Simulation summary

[r²SCAN-D4//ωB97X-D3(BJ)] gas-phase abstraction from WOF4 by GeH3 to form WOF3 and GeH3F (remark: the same calculation in ωB97M-V missed its lab check on activation energies; the saddle lies below the separated products; strong spin-orbit coupling is left out): enthalpy barrier at 298 K with respect to the free reactants on the doublet potential energy surface = 3.6 kJ mol⁻¹
[rev-vdW-DF2] dissociation of adsorbed CHCHCC into adsorbed CCHCC and H on the Al/Ru-terminated RuAl(110) surface: r(C···H) of the scissile bond in the transition structure = 1.56 Å, imaginary frequency of the transition state (magnitude, rigid slab) = 900 cm-1, Bader charge on the adsorbate in the transition state (net) = -1.83 e, zero-point energy correction to the forward activation energy = -0.17 eV
[hybrid DFT (HSE06)] ordered In0.25Al0.75P [#215], substitutional Na impurity at the Al site, ordered alloy, chemical potentials referenced to the elemental phases (remark: not checked against measurements): E_form (EF at midgap) = 3.12 eV, most stable charge state with the Fermi level at midgap = -2 e, ΔEf(q = +4) with the Fermi energy at the VBM = 3.42 eV, ΔEf(q = +1) with the Fermi energy at the VBM = 3.70 eV, ΔEf(q = 0) with the Fermi energy at the VBM = 3.83 eV, ΔEf(q = -1) with the Fermi energy at the VBM = 4.49 eV
[HSE06 on r²SCAN geometries] amorphous gallium-zinc oxide (5:1 Ga:Zn), Zn atom (bonded to 4 O; 2.78 Å from the defect) at an O vacancy holding one H (charge +1; as H on metal; the missing O was bonded to 3 Ga; nearest metals Ga at 1.8 Å, Ga at 1.8 Å, Ga at 2.0 Å, Zn at 2.9 Å and Ga at 3.0 Å) (remark: such values missed their lab check; a learned potential made the glass; the sign means little, as η is near 1): ⁶⁷Zn quadrupolar coupling constant C_Q = -12.3 MHz
[hybrid DFT (HSE06)] ferroelectric orthorhombic hafnium oxide, defect pair of a substitutional C impurity at the O site and a substitutional C impurity at the O site, charge +1, spin 1/2, on the O site with 4 Hf at a mean 2.18 Å and the O site with 4 Hf at a mean 2.18 Å, about C1 symmetry, nucleus: O with 4 Hf at 2.11 to 2.33 Å, 3.48 Å from the atom with the most spin (remark: the electron may be partly the host's own): ¹⁷O principal hyperfine coupling constant (smallest in magnitude) = -9.86 MHz, oxygen-17 hyperfine interaction tensor eigenvalue with the middle absolute value = -10.0 MHz, largest-magnitude principal value of the ¹⁷O hyperfine tensor = -20.6 MHz, core correction A1c to the ¹⁷O Fermi-contact hyperfine coupling = 2.61 MHz
[PBEsol on r²SCAN geometries] titanium silicon carbide [#194], substitutional La impurity at the Ti site, most stable of the symmetry-inequivalent sites (remark: not checked against measurements): La impurity formation energy, referenced to bulk La and bulk Ti = 3.03 eV
[HSE06+D3(BJ) + transition-state theory with a kT/h prefactor] regular Al–O bond near the a-Al2O3/monolayer WSe2 interface, 1.8 Å into the amorphous Al2O3 from interface 1, total charge 0, reaction: among the atoms of Al-O + H2, a step that breaks Al-O and H-H and forms Al-H, Al-O and O-H (remark: one path at one site in one model; a more direct path may be much lower; an end point may not be fully relaxed; not checked against measurements): log10 kf (kf in s⁻¹, ZPE-corrected) at 125 °C = -3.9, log10 kf (kf in s⁻¹, ZPE-corrected) at 400 °C = 3.2
[DFT (r2SCAN)] Pd diffusion along the Cu(111)/Ti-terminated TiN(111) coincidence interface, 4:3 lattice match, 30° rotation, strains of -2.4% and -2.4% in TiN (remark: this method missed its lab check; an idealized interface): sum of migration energy along [-101] and any defect formation energy = 1.59 eV, sum of migration energy along [1-21] and any defect formation energy = 1.59 eV
[RPBE//rev-vdW-DF2] AlH2I_ads → AlHI_ads + H_ads on aluminum-terminated Ni2Al3(10-11) (remark: this method puts whole depositions too far uphill): reaction energy E_rxn, non-interacting separate adsorbates = -0.14 eV
[RPBE on rescaled rev-vdW-DF2 geometries] inward diffusion of N at the Si/Ti-terminated Ti5Si3(0001) surface, 2.1 N atoms/nm², from its most stable site on the surface to that up to 2.15 Å deep (remark: not checked against measurements): Ea (overall, without ZPE) = 0.59 eV
[DFT (r2SCAN)] HfC [Fm-3m], Mg migration by the vacancy mechanism, on Hf's site, paired with a vacancy of Hf, rich limits set by the pure elements or spontaneous vacancies, ignoring other compounds (remark: this method missed its lab check; a lower path may be missing; diffusion in real samples may be far faster): activation energy of diffusion with equilibrium vacancies, Hf-rich = 11.74 eV, activation energy of diffusion with equilibrium vacancies, C-rich = 10.30 eV
[hybrid DFT (HSE06)] magnesium oxide [#225], V(O)-mediated N(O) diffusion, path: the lowest for long-range travel, charge -1 (remark: not checked against measurements): activation barrier for hopping = 5.27 eV
[LAK ΔSCF on r²SCAN geometries] amorphous indium gallium zinc oxide with an atomic ratio of In:Ga:Zn = 3:1:1, In atom (with a share of the trapped electrons; neighbours O at 2.15, 2.20, 2.24, 2.27 and 2.44 Å; nearest metal In at 2.93 Å; 1.95 Å from the defect) at an O vacancy (charge 0; the missing O was bonded to 3 In and 1 Zn; nearest metals In at 2.0 Å, In at 2.1 Å, Zn at 2.5 Å, In at 2.7 Å and Zn at 2.9 Å) (remark: not checked against measurements; a learned potential made the glass; it may ionize in a larger cell): core-electron binding energy shift ΔCEBE of In 3d from the In mean in the defect-free film = -0.61 eV
[HSE06-D3(BJ)//r²SCAN+rVV10] amorphous SiO2 with 4.1 OH per nm², reaction O-H* + SiI4 → O-SiI3* + HI (first ligand exchange), 1.45 nm² cell (remark: not checked against measurements; one patch of a glass that a learned potential made): energy of adsorption of the unreacted species (exothermic taken as negative) = -1.15 eV, overall reaction energy ΔE (isolated reactants → isolated products) = -0.61 eV, reaction energy ΔE at the best site sampled, with reactants and products at infinite separation = -0.92 eV, ΔE_rxn from separated reactants to products still adsorbed on the surface = -0.95 eV, gaseous product desorption energy = 0.35 eV
[DFT (r2SCAN)] polar orthorhombic ZrO2 (space group Pca2_1) with 6.25% of the cations replaced by Ca and 6.25% by Mo, fully relaxed (zero stress), one Zr28Ca2Mo2O64 SQS realization, single ferroelectric domain, Voigt axes 1 ∥ long lattice vector and 3 ∥ P counted from fluorite (remark: not checked against measurements; uncertain, as one strain is very soft): d33 = -3.5 pm/V, d31 = -12.0 pm/V, d32 = -4.0 pm/V, d15 = -6.7 pm/V, d24 = 10.2 pm/V
[RPBE ΔSCF on r²SCAN+rVV10 geometries] clean Al(111), C atom (in C11H10Co2O5; bonded to 3 H and C; one of 3 alike) of the adsorbed product of the step CCTBA → CO* + C11H10Co2O5* (CCTBA dissociates at its Co-C bond), adsorbed at an areal density of 0.91/nm² (remark: its lab check passed, but had no case like this; the product may have lower forms): C 1s core-level binding energy relative to EF (calibrated against one experimental peak) = 284.66 eV
[r²SCAN+rVV10 on rescaled r²SCAN geometries] Au [Fm-3m], N trapped at a vacancy, N next to 3 Au, including the vacancy's formation, N taken from N2 gas (remark: not checked against measurements): solution energy E_sol excluding zero-point energy = 4.18 eV, zero-point-corrected dissolution energy (zero-point term from r²SCAN) = 4.17 eV
[RPBE] a single Mg adatom on Pt(111) (remark: the same calculation in r2SCAN+rVV10 missed its lab check on metal adatoms): Ead, free-atom reference (negative for exothermic adsorption) = -2.661 eV
[r²SCAN+rVV10] a-SiN:H with 20 at.% H (Si44N62H26 model), one N2 molecule, at one cell's bottleneck, in a ring of 10 Si and 10 N atoms, centred 1.68 Å from the nearest atom of the undisturbed glass, closest contact N to H 2.06 Å (remark: not checked against measurements; the glass is a bond-switching model; for the intact gas, which may also react with the glass): Ea for permeation (highest transition state on the easiest route through the glass vs. the free gas) = 1.18 eV, diffusion barrier (highest point on the lowest-barrier path through the glass, relative to the lowest-energy site) = 1.57 eV, zero-point vibrational energy correction to the permeation barrier height = 0.05 eV
[DFT (r2SCAN)] ditungsten carbide [#162], Cl at a vacancy trap on the C sublattice, lowest-energy C site, Cl coordinated by 6 W and 7 C, vacancy formation energy included, Cl referenced to Cl2 gas and C to the pure element (remark: not checked against measurements): solution energy E_sol excluding zero-point energy = 4.38 eV, ZPE-corrected solution energy = 4.42 eV
[binary-encounter-Bethe (BEB) theory on G0W0 levels//ωB97X-D3(BJ)] gaseous SiF(OH), name: fluoro(hydroxo)silicon (remark: not checked against measurements): total ionisation cross section σ_ion for 100 eV electrons = 5.96 Å², total ionisation cross section σ_ion for 200 eV electrons = 5.01 Å², total ionisation cross section σ_ion for 500 eV electrons = 3.10 Å², total ionisation cross section σ_ion for 1000 eV electrons = 1.92 Å²
[HSE06 band edges on the r²SCAN+rVV10 line-up] short-circuited TiN(111)/Al0.67Sc0.33N(0001)/TiN(111) capacitor with a wurtzite film and Ti-terminated electrodes, 8 cation planes, ordered alloy, zigzag minority-cation chains, rock-salt TiN matched to film, abrupt, single domain, Ru-for-metal swap in the first electrode plane at the top interface, polarized toward the top interface (remark: this method missed its lab check; the electrode is strained by up to 5.6%): electron Schottky barrier height with polarization pointing away from the interface = 0.99 eV, Φn (P pointing toward the interface) = 2.10 eV, hole barrier height for polarization directed away from the interface = 3.27 eV, hole injection barrier at the electrode to which the polarization points = 2.15 eV
[r²SCAN ΔSCF] monoclinic zirconia, substitutional Ag impurity at the Zr site, charge -3, atom: Zr with 7 O at 1.93 to 2.33 Å, 3.9 Å from the defect (remark: such values missed their lab check, which had only other elements): Zr 3d XPS chemical shift relative to the defect-free host = -0.88 eV, initial-state contribution to the Zr 3d core-level shift relative to the perfect crystal = -0.80 eV, core-hole screening component of the zirconium 3d XPS chemical shift vs. the defect-free crystal = -0.08 eV
[r²SCAN ΔSCF on r²SCAN+rVV10 geometries] clean Ir(111), Co atom (in C10H9Co2O4; bonded to 3 C and Co, and to 2 Ir of the surface; one of 2 alike) of reacted dicobalt hexacarbonyl tert-butylacetylene (split into C10H9Co2O4 (on Ir), 2 × CO (on Ir) and H (on Ir)), adsorbed at an areal density of 0.63/nm² (remark: not checked against measurements; other products may be lower; less sure for a transition metal in a compound): core-level Co 2p3/2 binding-energy shift (relative to Co bonded to 5 C and Co in gaseous CCTBA, after adding the adsorbate-free surface's work function) = -2.63 eV, initial-state part of the Co 2p3/2 shift (relative to Co bonded to 5 C and Co in gaseous CCTBA, after adding the adsorbate-free surface's work function) = -0.32 eV, final-state (screening) part of the Co 2p3/2 shift (relative to Co bonded to 5 C and Co in gaseous CCTBA, after adding the adsorbate-free surface's work function) = -2.31 eV
[hybrid DFT (HSE06)] ZrSiO4 [I41/amd], N on O's site next to Y on Zr's site, charge 0, spin 1, about Cs symmetry, nucleus: Si with 3 O at 1.58 to 1.60 Å and 1 N at 1.78 Å, 1.78 Å from the atom with the most spin (remark: the isotropic part lacks core polarization): ²⁹Si isotropic hyperfine coupling constant = 25.1 MHz, b(²⁹Si) (A∥ = a + 2b) = -0.35 MHz
[DFT (r2SCAN)] amorphous indium gallium zinc oxide with an atomic ratio of In:Ga:Zn = 10:1:1, In atom (bonded to 5 O; to 6 O without the defect; 3.21 Å from the defect) at interstitial H (charge -1; as H on metal; nearest metals In at 1.8 Å, In at 2.8 Å, Zn at 2.9 Å, Ga at 3.2 Å and In at 3.2 Å) (remark: such values missed their lab check, which had only other elements; a learned potential made the glass; usually not the lowest form at this charge; includes a lasting rearrangement of the glass): indium-115 quadrupolar coupling C_Q = 229 MHz, quadrupole asymmetry parameter η = 0.77
[PBEsol on HSE06 geometries] Si(001) with an overlayer of Al2O3, Si dangling bond (backed by two Si and one O) (charge -1; 0.6 Å into the Si from the interface; nearest its centre are Si at 0.0 Å, O at 1.8 Å and Si at 2.3 Å) in a stack (remark: atoms' shifts narrowly missed their lab check; one small model of the interface): mean initial-state Si 2p core-level shift (CLS) in binding energy due to the defect for 2 atoms at 3.9 Å from its centre = -0.10 eV, defect-induced initial-state O 1s CLS of a single atom at 3.9 Å from the centre of the defect = -0.28 eV
[hybrid DFT (HSE06)] C on O's site near the interface of amorphous HfO2 on amorphous InGaZn4O7, 0.2 Å into the amorphous HfO2 from interface 1 (remark: one site in one model; one charge is only metastable; includes a wider rearrangement of the stack; this method missed its lab check): thermodynamic transition level ε(+4/+3) relative to the valence band maximum of amorphous InGaZn4O7 = 3.95 eV, thermodynamic transition level ε(+4/0) relative to the valence band maximum of amorphous InGaZn4O7 = 3.16 eV, thermodynamic transition level ε(+3/+2) relative to the valence band maximum of amorphous InGaZn4O7 = 2.58 eV, thermodynamic transition level ε(+2/+1) relative to the valence band maximum of amorphous InGaZn4O7 = 3.49 eV, thermodynamic transition level ε(+1/0) relative to the valence band maximum of amorphous InGaZn4O7 = 2.62 eV, thermodynamic transition level ε(0/-1) relative to the valence band maximum of amorphous InGaZn4O7 = 4.22 eV
[PBE0-D3(BJ)//ωB97X-D3(BJ)] gaseous Ni(Me-amd)Cl, Me-amd: N,N'-dimethylacetamidinate (remark: the singlet is spin-contaminated, so the true gap may be twice this): ΔE(triplet → singlet) = 36.0 kJ mol⁻¹
[r²SCAN molecular dynamics] Br-Si(100)(2×1) with one Si-Br bond on each dimer atom, one impact of a neutral 25 eV Cl atom, normal incidence, b(Br) = 0.93 Å and b(Si) = 0.70 Å, with Br 2.1 Å above the top and Si at it, Ts = 0 K (remark: one trajectory, not a mean): maximum depth d_max of Cl below the topmost host atom (negative above it) = -0.64 Å, minimum projectile–Br distance along the trajectory = 1.54 Å, minimum projectile–Si distance along the trajectory = 1.95 Å, maximum recoil energy Er,max of Si slab atoms = 1.17 eV, maximum recoil energy Er,max of Br slab atoms = 10.20 eV
[r²SCAN on HSE06 geometries] c-boron nitride, defect pair of a substitutional Si impurity at the B site and a substitutional O impurity at the N site, charge +1, spin 1/2, about Cs symmetry, nucleus: N with 4 B at 1.51 to 1.57 Å, 1.51 Å from the atom with the most spin, mean of 2 alike (remark: this charge is never the stable one): CQ(¹⁴N) = 0.29 MHz, net spin within the atom's Voronoi cell = 0.031 electrons
[LAK on r²SCAN geometries] amorphous indium gallium zinc oxide with an atomic ratio of In:Ga:Zn = 1:4:1, O atom (bonded to 2 Ga and 2 Zn at 1.89 to 2.20 Å), quenched structure 8, no defects (remark: such values missed their lab check; a learned potential made the glass): ¹⁷O C_Q = -1.55 MHz